With RPBE on r2SCAN geometries, we obtain for Re dissolved in molybdenum carbide (Mo2C) (space group No. 60) (Δμ_i ≤ 0 and vacancy E_f ≥ 0 as the only bounds on the rich limits, no limits from other compounds) (remark: not checked against measurements) a Q_int (equilibrium, Mo-rich, from the most stable site) of 6.08 eV and a Q_int (equilibrium, C-rich, from the most stable site) of 6.36 eV.
With r2SCAN+rVV10, we obtain for a short-circuited Mo(110)/ZrO2(001)/Mo(110) capacitor with a polar Pca2_1 film (8 cation planes thick, bcc Mo strained to fit the film, abrupt single-domain model, polarization counted from cubic fluorite, with 1/2 O added and 1/2 H added for each outermost cation at its top interface, polarized toward the top interface) (remark: not checked against measurements) an out-of-plane zero-field polarization of the structure at the film center, relative to cubic fluorite of 52.8 μC cm⁻², an electric displacement field at the center of the film of 52.5 μC cm⁻², an out-of-plane strain ε_zz in the middle of the film (vs. bulk at the same in-plane lattice constants) of 0.0 % and a mean out-of-plane polar cation–anion displacement δ_z in the bulk crystal of 0.29 Å.
Calculations on anatase TiO2 with 1 Lu for Ti and 1 interstitial H in 16 formula units (lowest arrangement found, stress-free, space group Pm) with r2SCAN+rVV10 (remark: not checked against measurements) yield an average bond length at the Ti sites of 1.945 Å, a shortest Ti–X bond (X = any bonded atom) of 1.850 Å, an effective number of nearest neighbors around Ti of 5.9, a maximum atomic displacement of Ti relative to its ideal position of 0.14 Å, an average bond length at the Lu sites of 2.128 Å and a shortest Lu–X bond (X = any bonded atom) of 2.072 Å.
Calculations on the reaction O-H* + Si3H8 → O-SiH2(SiH3)* + SiH4 (first ligand exchange) on amorphous SiO2 with a surface OH density of 4.1 nm⁻² (cell area 1.45 nm²) with HSE06-D3(BJ)//r2SCAN+rVV10 with a CCSD(T) cluster correction (remark: not checked against measurements; one patch of a glass that a learned potential made) yield a ΔE_ads of the pre-reaction complex (negative when bound) of -0.83 eV, a reaction energy from separated reactants to separated products of -1.34 eV, a pre-desorption reaction energy E_rxn (vs. separated reactants) of -1.51 eV and a desorption energy of the gas-phase product of 0.16 eV.
Calculations on the oxygen-oxygen pair (O_{i}–O_{i}) in o-HfO2 (space group No. 29) (charge +2, at a 3-fold site of O, C1 symmetry, local vibrational mode: the 3rd highest of 3, mainly a stretch of O-O) with HSE06 at r2SCAN's lattice (remark: its lab check passed, but had no case like this) yield an ω_harm of 990 1/cm.
With ωB97M-V/SMD//B3LYP-D4 with 12 explicit outer waters, we obtain for the reaction [Ce(H2O)8]³⁺ + C6H8N3O2⁻ ⇌ [Ce(C6H8N3O2)(H2O)7]²⁺ + H2O in aqueous solution (ligand, in any protonation state: L-histidinate) (remark: this method missed its lab check; the method's mean absolute error on like measurements is 2.5 log units) a log10 of the complex formation constant at 25 °C of 4.7 and a ΔG° of reaction at 25 °C of -26.9 kJ mol⁻¹.
Calculations on the reaction Zn-O + H2 → Zn-H + H-O of one molecule with one Zn-O bond in glassy InGaZnO4 (attack on Zn in one ZnO4 unit, breaking a representative 1.99 Å bond to O with 3 Zn and 1 In neighbors at 107°, 108° and 126° to that bond) with r2SCAN+rVV10 (remark: a learned potential made the glass; other bonds change too; reducing the cations instead may be far more favourable) yield a change in zero-point energy from the isolated gas molecule and empty glass to the transition state of 0.10 eV and a ΔE_ZPE for the reaction (starting from the free gas and the empty glass) of 0.20 eV.
Calculations on the germanium-zirconium pair (Ge_{Y}–Zr_{Y}) in bixbyite Y2O3 (most stable configuration of each charge state) with HSE06 hybrid DFT (remark: the supercell may bias an open shell's anisotropy; not checked against measurements) yield a lowest diagonal component of the elastic dipole tensor in its principal axes, for charge state -1 and a Fermi level at the valence band edge (positive if it swells the crystal) of -4.7 eV, an elastic dipole tensor, middle principal component, q = -1, E_F at VBM, positive if the defect expands the lattice of 3.5 eV and a maximum eigenvalue of the elastic dipole tensor P_ij for q = -1 and E_F = E_VBM (positive = expansive) of 5.2 eV.